DFT results

HSE06 predicts that Cu2In2TeS3 (space group C2) (remark: doubtful: it includes the strain energy of another functional's geometry) has an energy of mixing from CuInS2 and CuInTe2 in the I-42d structure of 29.77 meV/atom.